Computed values

According to LAK on r²SCAN geometries, an O atom (bonded to 1 In, 1 Ga and 1 Zn; 2.43 Å from the defect) at an O vacancy (charge 0; the missing O was bonded to 1 In and 2 Ga; nearest metals Ga at 1.6 Å, Ga at 1.6 Å, In at 2.7 Å, Ga at 3.2 Å and Zn at 3.3 Å) in amorphous InGaZnO_x (In/Ga/Zn molar ratio 2/1/2) (remark: such values missed their lab check; a learned potential made the glass) has a ¹⁷O quadrupole coupling constant (C_Q) of 3.63 MHz.
According to ωB97M-V without VV10//ωB97X-D3(BJ), gaseous Mo(EtCp)(CO)2 (name: dicarbonyl(ethylcyclopentadienyl)molybdenum) (remark: not checked against measurements) has a mean static electronic polarisability of 22.1 Å3.
At the r²SCAN+rVV10 on rescaled r²SCAN geometries level, F migration by the interstitial mechanism in Mo (Im-3m) (remark: not checked against measurements) shows an activation barrier for 3D migration neglecting zero-point vibrational energy of 0.20 eV and an activation energy for three-dimensional migration including r2SCAN zero-point energy of 0.17 eV.
According to rev-vdW-DF2, CH$_{3}$NCH$_{2}$(ads) on Rh(111) (remark: this method missed its lab check) has an adsorption energy E$_{ads}$ (negative = bound) of -1.77 eV and a formation energy E$_{f}$ with respect to gaseous CH$_{4}$, NH$_{3}$ and H$_{2}$ of 1.34 eV.
According to DFT-HSE06, substitutional Si on the C site near the SiO$_{2}$/4H-SiC(1$\bar{1}$00) interface (z = 0.2 Å into a-SiO$_{2}$ (z = 0 at interface 1), bonding neighbors: 1 O, 3 Si) (remark: one site in one model) has a spin-only total magnetic moment of the supercell, charge state +2 of 0.00 μ_B, a distance from the Si atom to its nearest bonded neighbor, O, in the +2 charge state of 1.718 Å and an IAO charge of the Si atom, charge state +2 of 0.61 e.
According to r²SCAN on r²SCAN+rVV10 geometries, a Hf atom (in a molecule with no bond to the surface; bonded to 12 C) of intact adsorbed HfCp2Me2 on amorphous SiO2 with 4.1 OH per nm² (coverage 0.69 per nm²) (remark: one small patch, and a learned potential made the glass; the surface is metastable, as it has a lower form) has a Bader charge on Hf in the ground state of 2.11 e, a final-state Bader charge of Hf, including the core-hole charge of 1.99 e and an adsorbate's uptake of Bader electrons in response to core ionisation (overstates the charge transfer) of 0.06.
At the DFT-HSE06 level, a substitutional Sb impurity at the N site (Sb$_\text{N}$) in β-Si$_{3}$N$_{4}$ (charge -3, spin 1/2, on the N site with 3 Si at a mean 1.74 Å, about C1 symmetry, nucleus: Si with 2 N at 1.78 to 1.79 Å, 1 Sb at 2.39 Å and 1 Si at 2.40 Å, 2.39 Å from the atom with the most spin) (remark: this charge is never the stable one) shows a Voronoi spin population of the atom of 0.054 electrons, an atomic s spin population ρ$_{s}$ (PAW sphere) of 0.012 electrons, a p-orbital spin population in the atom's PAW sphere of 0.017 electrons and a d-projected spin magnetization within the atom's PAW sphere of 0.002 electrons.
According to DFT-HSE06, a substitutional Cl impurity at the As site (Cl$_\text{As}$) in GaAs (charge +1, spin 1/2, about C3v symmetry, nucleus: As with 4 Ga at 2.44 to 2.46 Å, 2.46 Å from the atom with the most spin, mean of 3 alike) (remark: this charge is never the stable one; the isotropic part lacks core polarization; in a test radical the isotropic part was over 25% off the all-electron value) has a smallest-magnitude principal value of the ⁷⁵As hyperfine tensor of 110 MHz, a ⁷⁵As A-tensor principal value (second largest in magnitude) of 115 MHz and a ⁷⁵As hyperfine principal component A$_{zz}$ (largest in magnitude) of 157 MHz.
According to ωB97X-D3(BJ), gaseous Si(NMe2)(OMe)3 (name: (dimethylamino)trimethoxysilane) has a largest ∠O–Si–O of 113 degrees.
According to transition-state theory on r²SCAN+rVV10, a single Cu adatom at a B step (with a triangular microfacet), with Sn in every second site of its edge, of Cu(111) (remark: this method missed its lab check on barriers; the adatom is metastable, as it's lower once it enters or rearranges the surface; the added element's arrangement is assumed; only a scale, as the barrier is under 3 kT) has a rate constant k(25 °C) per path for terrace hops of 1e+11 s⁻¹, a rate constant k(100 °C) per path for terrace hops of 1.8e+11 s⁻¹, a rate constant k(250 °C) per path for terrace hops of 3.7e+11 s⁻¹ and a rate constant k(400 °C) per path for terrace hops of 5.4e+11 s⁻¹.
At the HSE06 ΔSCF on r²SCAN geometries level, an O atom (neighbours Ga at 1.85 Å (which has 4 O), Zn at 1.93 Å (4 O), Zn at 1.96 Å (4 O); 2.81 Å from the defect) at interstitial H (charge -1; as H on metal; nearest metals Ga at 1.6 Å, Ga at 2.3 Å, Zn at 2.6 Å, Zn at 3.1 Å and Zn at 3.3 Å) in amorphous In-Ga-Zn oxide (In:Ga:Zn = 1:3:6) (remark: not checked against measurements; a learned potential made the glass; usually not the lowest form at this charge; without the cell's charged background, about 0.2 eV higher per unit of positive charge) shows an O 1s BE shift vs. mean O BE of the defect-free film of -0.14 eV.
At the DFT-r2SCAN level, the P-4m2 phase of Si$_{3}$Ge with aluminum substituted for 0.694% of its silicon atoms (2.5×10²⁰ dopants per cm³) (ordered alloy, periodic array of neutral dopants, site beside 2 Si and 2 Ge, at the undoped r2SCAN lattice, site symmetry mm2, no spin-orbit coupling) (remark: not checked against measurements; another form is close in energy, and other methods may prefer it) shows a Fermi level position below the valence band maximum of 0.153 eV and a depth of E$_{F}$ below the CB edge of 0.669 eV.
At the DFT-r2SCAN level, an O atom (bonded to 3 In; 3.25 Å from the defect) at interstitial H (charge -1; as a hydroxyl; nearest metals Ga at 2.4 Å, Zn at 2.5 Å, In at 3.1 Å, Ga at 3.4 Å and Zn at 3.6 Å) in amorphous InGaZnO4 of low density (5.53 g/cm³) (remark: not checked against measurements; a learned potential made the glass; metals trap two of the electrons, and in HSE06 such forms are almost never as stable as charge +1; includes a lasting rearrangement of the glass; without the cell's charged background, about 0.2 eV higher per unit of positive charge; with the core hole its sign may differ) shows an initial-state chemical shift of the O 1s binding energy from its mean in the defect-free film of -0.65 eV and a ΔE$_{B}$(O 1s, initial state) with respect to the same site in the defect-free cell of -0.13 eV.
According to r²SCAN+rVV10, the reaction RuO4 → RuO3* + O* at a full inhibitor layer of benzenethiol (bound by PhSH → C6H5S* + ½ H2; 2.8 per nm²), less one molecule per cell, on clean TiN (100) facet (A = 1.78 nm² per cell) (remark: not checked against measurements; other bonds change too; the inhibitors move aside, over an unknown barrier) has a reaction energy from the separated reactants to the adsorbed products of -7.92 eV.
At the HSE06 on r²SCAN+rVV10 geometries level, a free-standing (011) film of 8 cation layers cut from polar orthorhombic (Pca21) ZrO2 (polar axis c, with 1 × (3 O replaced by 2 N) on each face per 38 Å² cell) (remark: not checked against measurements; includes the effect of the field from its faces' net charge; it may have no barrier to the lower form; rough, as the bare film leaves this phase; only metastable) shows a reaction energy per 3 O replaced by 2 N in the bare film, consuming NH$_{3}$ and releasing H$_{2}$O (negative if favorable) of 4.810 eV.
According to HSE06 on r²SCAN geometries, an O atom (bonded to 2 In and 1 Ga at 1.89 to 2.12 Å) in amorphous InGaZnO_x (In/Ga/Zn molar ratio 2/2/1) (pristine, quenched model 6) (remark: such values missed their lab check; a learned potential made the glass) has a ¹⁷O quadrupole coupling constant (C_Q) of 5.78 MHz.